First-principles data

[LAK on r2SCAN geometries] a-InGaZnO4 at a low density of 4.75 g/cm³, Ga atom (bonded to 4 O; 3.47 Å from the defect) at an O vacancy (charge 0; the missing O was bonded to 1 In, 1 Ga and 1 Zn; nearest metals Ga at 1.5 Å, In at 1.9 Å, Zn at 2.2 Å, Ga at 3.3 Å and Ga at 3.4 Å) (remark: such values missed their lab check; a learned potential made the glass; the sign means little, as η is near 1): quadrupole interaction constant C_Q of the ⁷¹Ga nucleus = 16.8 MHz